DFT results

Task: estimate the transition-state theory on optB88-vdW//r2SCAN+rVV10 result for the reaction [C6H13S]* + MoCl5 → Cl* + [C6H13S]MoCl4 at a full inhibitor layer of hexanethiol (bound by HexSH + OH* → C6H13S* + H2O; 4.5 per nm²) on non-crystalline Al₂O₃ with 7.2 surface OH groups per square nanometer (supercell area 1.11 nm², p_gas = 10 Pa) (remark: not checked against measurements; from a constrained structure, not a true saddle; one patch of a glass that a learned potential made; the separated products may be too high; the slab has a lower form; the top may be a constrained point on the way into the layer; with estimated vibrations).
Answer: base-10 logarithm of the per-site net rate in s⁻¹ at 250 °C, assuming no competing reactions -4.1, base-10 logarithm of the per-site net rate in s⁻¹ at 400 °C, assuming no competing reactions -3.7 and base-10 logarithm of the per-site net rate in s⁻¹ at 550 °C, assuming no competing reactions -3.4

Task: estimate the transition-state theory on r2SCAN+rVV10 result for the reaction O-H* + HfCp2Cl2 → O-Hf(C5H5)2Cl* + HCl (HfCp2Cl2 = dichlorobis(cyclopentadienyl)hafnium) on non-crystalline TiO₂ with 4.1 surface OH groups per square nanometer (supercell area 1.46 nm², p_gas = 10 Pa) (remark: this method missed its lab check on sticking probabilities; a lower path may exist; one patch of a glass that a learned potential made; the saddle covers only part of the step).
Answer: base-10 logarithm of the per-site net rate in s⁻¹ at 150 °C, assuming no competing reactions 4.0, base-10 logarithm of the per-site net rate in s⁻¹ at 250 °C, assuming no competing reactions 3.6, base-10 logarithm of the per-site net rate in s⁻¹ at 350 °C, assuming no competing reactions 2.8 and base-10 logarithm of the per-site net rate in s⁻¹ at 450 °C, assuming no competing reactions 2.1

Q: What does transition-state theory on rev-vdW-DF2//r2SCAN+rVV10 give for the reaction [C2H3O2]* + MoCp2H2 → H* + [C2H3O2]MoH(C5H5)2* (MoCp2H2 = bis(cyclopentadienyl)dihydridomolybdenum) at a full inhibitor layer of acetic acid (bound by AcOH → C2H3O2* + ½ H2; 5.6 per nm²) on pristine TiN(100) (supercell area 1.78 nm², p_gas = 10 Pa) (remark: not checked against measurements; a higher saddle may lie on the way; an unconfirmed saddle; the product can fall back, so it assumes a further step that takes 1 s; with estimated vibrations)?
A: The base-10 logarithm of the per-site net rate in s⁻¹ at 150 °C, assuming no competing reactions is -35.9, the base-10 logarithm of the per-site net rate in s⁻¹ at 250 °C, assuming no competing reactions is -31.2 and the base-10 logarithm of the per-site net rate in s⁻¹ at 350 °C, assuming no competing reactions is -28.4.

Q: What does transition-state theory on optB88-vdW//r2SCAN+rVV10 give for the reaction Mo(CO)6 → Mo(CO)5* + CO at a full inhibitor layer of (dimethylamino)trimethylsilane (bound by SiMe3(NMe2) + H* → SiC3H9* + C2H7N; 2.8 per nm²), less one molecule per cell, on non-crystalline SiO₂ with 4.1 surface OH groups per square nanometer (supercell area 1.45 nm², p_gas = 10 Pa) (remark: not checked against measurements; one patch of a glass that a learned potential made; the slab has a lower form; with estimated vibrations)?
A: The base-10 logarithm of the per-site net rate in s⁻¹ at 150 °C, assuming no competing reactions is -7.3, the base-10 logarithm of the per-site net rate in s⁻¹ at 250 °C, assuming no competing reactions is -5.9 and the base-10 logarithm of the per-site net rate in s⁻¹ at 350 °C, assuming no competing reactions is -4.9.

Task: estimate the transition-state theory on optB88-vdW//r2SCAN+rVV10 result for the reaction [C2H3O2]* + MoO2Cl2 → Cl* + [C2H3O2]MoO2Cl* at a full inhibitor layer of acetic acid (bound by AcOH → C2H3O2* + ½ H2; 7.6 per nm²) on clean (0001) facet of Ru (supercell area 1.57 nm², p_gas = 10 Pa) (remark: not checked against measurements; a lower path may exist; an unconfirmed saddle; the adsorbed precursor is ionized, so this holds only at about one per cell; the product can fall back, so it assumes a further step that takes 1 s; with estimated vibrations).
Answer: base-10 logarithm of the per-site net rate in s⁻¹ at 250 °C, assuming no competing reactions -17.8, base-10 logarithm of the per-site net rate in s⁻¹ at 400 °C, assuming no competing reactions -16.8 and base-10 logarithm of the per-site net rate in s⁻¹ at 550 °C, assuming no competing reactions -16.2

Task: estimate the transition-state theory on HSE06-D3(BJ)//r2SCAN+rVV10 result for the reaction O-H* + MoCl5 → O-MoCl4* + HCl at a full inhibitor layer of 3-hexyne (bound by hexyne + H* → C6H11*; 2.5 per nm²), less one molecule per cell, on non-crystalline HfO₂ with 6.7 surface OH groups per square nanometer (supercell area 1.19 nm², p_gas = 10 Pa) (remark: not checked against measurements; from a constrained structure, not a true saddle; one patch of a glass that a learned potential made; the true top may be higher; with estimated vibrations).
Answer: base-10 logarithm of the per-site net rate in s⁻¹ at 250 °C, assuming no competing reactions 4.1, base-10 logarithm of the per-site net rate in s⁻¹ at 400 °C, assuming no competing reactions 4.1 and base-10 logarithm of the per-site net rate in s⁻¹ at 550 °C, assuming no competing reactions 4.0

Task: estimate the transition-state theory on ωB97M-V//r2SCAN+rVV10 result for the reaction N-H* + Hf(MeCp)2Me(OMe) → N-Hf(MeCp)2(OMe)* + CH4 (Hf(MeCp)2Me(OMe) = methoxo(methyl)bis(methylcyclopentadienyl)hafnium) at a full inhibitor layer of butanal (bound by butanal → C4H8O*; 0.9 per nm²) on amorphous Si3N4 with 4.3 NH2 and 4.3 NH per nm² (1.16 nm² cell, gas at 10 Pa) (remark: not checked against measurements; its edge-sharing tetrahedra may be unusually reactive; one patch of a glass that a learned potential made; the slab has a lower form; with estimated vibrations).
Answer: base-10 logarithm of the per-site net rate in s⁻¹ at 150 °C, assuming no competing reactions -3.1, base-10 logarithm of the per-site net rate in s⁻¹ at 250 °C, assuming no competing reactions -3.3 and base-10 logarithm of the per-site net rate in s⁻¹ at 350 °C, assuming no competing reactions -3.4

Task: estimate the transition-state theory on optB88-vdW//r2SCAN+rVV10 result for the reaction Hf(NMe2)4 → C8H23HfN4* + H* (by C-H scission; Hf(NMe2)4 = tetrakis(dimethylamido)hafnium) at a full inhibitor layer of 1-hexyne (bound by BuCCH → C6H9* + ½ H2; 5.4 per nm²), less one molecule per cell, on bare W(110) (1.48 nm² cell, gas at 10 Pa) (remark: not checked against measurements; a product has no bond to the surface, and might desorb; assumes that the H is carried off; with estimated vibrations).
Answer: base-10 logarithm of the per-site net rate in s⁻¹ at 150 °C, assuming no competing reactions -17.1, base-10 logarithm of the per-site net rate in s⁻¹ at 250 °C, assuming no competing reactions -15.2 and base-10 logarithm of the per-site net rate in s⁻¹ at 350 °C, assuming no competing reactions -13.8

Task: estimate the transition-state theory on r2SCAN+rVV10 result for the reaction Ru(tmm)(CO)3 → Ru(tmm)(CO)2* + CO* (Ru(tmm)(CO)3 = tricarbonyl(trimethylenemethane)ruthenium) at a full inhibitor layer of pyridine (bound by pyridine → C5H4N* + ½ H2; 4.6 per nm²) on clean (110) facet of Mo (supercell area 1.54 nm², p_gas = 10 Pa) (remark: not checked against measurements; from a constrained structure, not a true saddle; the final products' energy is unknown; with estimated vibrations).
Answer: base-10 logarithm of the per-site net rate in s⁻¹ at 150 °C, assuming no competing reactions -33.1, base-10 logarithm of the per-site net rate in s⁻¹ at 250 °C, assuming no competing reactions -27.3 and base-10 logarithm of the per-site net rate in s⁻¹ at 350 °C, assuming no competing reactions -23.4